crystal  symmetry  case  functional  volume per atom [A^3/atom]
Al5PAs4  R3m  -0.5% biaxial strain in the (0001) plane  revTPSS  22.3
HfWN2  P4/mmm  -  PET-OMat-S (machine-learned potential)  11.0
NbSi7C8  P3m1  -  DFT-PBE  11.0
ZnCdHg2S2Te2  P3m1  (0001)-plane biaxial strain: +1%  DFT (LDA)  27.6